Simulation summary

gas-phase dissociation AsCl2(OiPr)⁺ → AsCl(OiPr)⁺ + Cl by ωB97M-V//ωB97X-D3(BJ) (remark: not checked against measurements; the ion is at best metastable) -> dissociation energy at 0 K 1.14 eV
the gas-phase dissociation SbH2(OtBu)⁻ → SbH2⁻ + OtBu by ωB97M-V//ωB97X-D3(BJ) (remark: not checked against measurements) -> dissociation energy at 0 K 1.47 eV
the gas-phase dissociation TaO(OH)(OtBu)2⁺ → TaO(OtBu)2⁺ + OH by ωB97M-V//ωB97X-D3(BJ) (remark: not checked against measurements) -> dissociation energy at 0 K 3.25 eV
gas-phase dissociation Si(GeH3)(NMe2)3⁺ → Si(NMe2)3⁺ + GeH3 by ωB97M-V//ωB97X-D3(BJ) (remark: not checked against measurements) -> dissociation energy at 0 K 0.61 eV
the gas-phase dissociation MoO2Cl(NMe2)⁺ → MoO2Cl + NMe2⁺ (rearranged) by ωB97M-V//ωB97X-D3(BJ) (remark: not checked against measurements) -> dissociation energy at 0 K 0.22 eV
gas-phase dissociation CoFCl(tmeda)⁻ (in loosely held pieces) → CoF(tmeda)⁻ (as loosely held pieces) + Cl, tmeda: tetramethylethylenediamine by ωB97M-V//ωB97X-D3(BJ) (remark: not checked against measurements) -> dissociation energy at 0 K 5.10 eV